{"compound": "the reaction Cu(Me-amd)* → Cu* + Me-amd* on Cu(111)", "system": "Me-amd: N,N'-dimethylacetamidinate", "method": "rev-vdW-DF2", "remark": "the saddle has no imaginary mode on a rigid slab", "d(Cu–N) at the transition state for the bond being cleaved [Å]": 2.87, "net Bader charge of the adsorbate at the transition state [e]": -0.44, "zero-point energy correction to the forward activation energy [eV]": -0.02}
{"compound": "Cu(CH₃N(CH₃)CH₂CH(CH₂)O)* → Cu* + CH₃N(CH₃)CH₂CH(CH₂)O* over the Al-terminated θ-CuAl₂ (001) surface", "method": "rev-vdW-DF2", "d(Cu–N) at the transition state for the bond being cleaved [Å]": 2.87, "abs(ν_imag) at the TS, rigid slab [cm-1]": 21, "net Bader charge of the adsorbate at the transition state [e]": -2.78, "zero-point energy correction to the forward activation energy [eV]": -0.02}